compound  symmetry  case  theory  remark  result
LaPdAuGe₂  -  thin film exposing the (100) face, around 9 Å in thickness, indices relative to the ordered structure's axes, outermost Au exchanged for Cd  BLYP  doubtful  density of states within about 0.2 eV of the Fermi level 0.509 states/eV per atom
Zr2BrCl5  Amm2  -  r2SCAN+D3(BJ)  -  lattice constant a 6.090 Å; lattice constant b 10.99 Å; lattice constant c 6.521 Å